1. elementary step H2(ads) + O(ads) → OH(ads) + H(ads) on Ru(10-15): r²SCAN+rVV10//rev-vdW-DF2 (remark: the same calculation in rev-vdW-DF2 missed its lab check) activation energy relative to the separately adsorbed reactants 0.95 eV
2. reaction BH3* + Br* → BH2* + HBr* on the Mo(111) surface: optB88-vdW//rev-vdW-DF2 (remark: the same calculation in rev-vdW-DF2 missed its lab check; only an estimate, as no saddle converged) activation energy relative to the separately adsorbed reactants 2.39 eV
3. reaction Rh(acac)(CO)2* + O* → Rh(CO)2* + CH3C(O)2CHC(CH3)O* on Rh(111) precovered with 7.6 O per nm², 1.57 nm² cell, acac: acetylacetonate: optB88-vdW//rev-vdW-DF2 (remark: the same calculation in rev-vdW-DF2 missed its lab check on clean surfaces' barriers; the layer rearranges into a higher form than its reference, and a lower one may exist; the search may have missed a lower arrangement of the layer; the barrier may be too low, as DFT didn't follow the whole path; DFT didn't follow the whole path) activation energy relative to the separately adsorbed reactants 2.08 eV